Simulation summary

r2SCAN predicts that phosphorus incorporated on the carbon sublattice adjacent to a silicon vacancy (P_C–V_Si) in 4H-SiC [P63mc] (at the hexagonal C site and the quasi-cubic Si site, total magnetic moment 1 μB (charge -2) and 0 μB (charge -3), metastable state of charge -3) (remark: the same atoms are lower as another defect; such barriers missed their lab check, and real ones can be far lower) has a classical activation energy for electron capture at charge -2, from the CC diagram of 0.03 eV and an electron capture barrier from Marcus theory (initial charge state -2) of 0.03 eV. HSE06 predicts that a boron substitutional adjacent to an indium substitutional (B_Si–In_Si) in diamond cubic Si (total spin moment of 1 μB in the -1 charge state and 0 μB in the -2 charge state) (remark: the pair isn't bound at some charges; such barriers missed their lab check, and real ones can be far lower) has a classical activation energy for electron capture at charge -1, from the CC diagram of 0.15 eV, an electron capture barrier from Marcus theory (initial charge state -1) of 0.21 eV and an activation barrier for capture of a hole at charge -2, Marcus model of 0.35 eV. r2SCAN gives cadmium incorporated on the hafnium sublattice (Cd_Hf) in monoclinic HfO2 [P21/c] (total spin moment of 0 μB in the 0 charge state and 1 μB in the -1 charge state) (remark: one charge is never the lowest (negative U); one vibration describes it poorly; such barriers missed their lab check, and real ones can be far lower) a classical activation energy for electron capture at charge 0, from the CC diagram of 0.00 eV. HISS gives a nitrogen vacancy adjacent to an interstitial hydrogen atom (V_N–H_i) in α-GaN (total spin moment of 0 μB in the +2 charge state and 1 μB in the +1 charge state) (remark: one charge is never the lowest (negative U); one vibration describes it poorly; such barriers missed their lab check, and real ones can be far lower) a height of the crossing point above the initial-state minimum in the configuration coordinate diagram, hole capture at q = +1 of 1.14 eV. r2SCAN predicts that S on N's site in beta-Si3N4 [P63/m] (on the N site with 3 Si neighbours at a mean 1.73 Å, net spin 1 μB at charge 0 and 0 μB at charge -1) (remark: one charge is never the lowest (negative U); such barriers missed their lab check, and real ones can be far lower) has a classical activation energy for electron capture at charge 0, from the CC diagram of 0.07 eV, an electron capture barrier from Marcus theory (initial charge state 0) of 0.08 eV and an activation barrier for capture of a hole at charge -1, Marcus model of 0.66 eV. HISS gives nitrogen incorporated on the oxygen sublattice (N_O) in InGaZnO4 (indium gallium zinc oxide) [P2/m] (cation-ordered structure, O site coordinated by 3 In + 1 Zn, average distance 2.12 Å, total magnetic moment 1 μB for q = +4 and 2 μB for q = +3, metastable configuration for q = +3) (remark: it has rearranged away from the named sites; one charge is never the lowest (negative U); an unsure charge correction; such barriers missed their lab check, and real ones can be far lower) a height of the crossing point above the initial-state minimum in the configuration coordinate diagram, hole capture at q = +3 of 0.80 eV.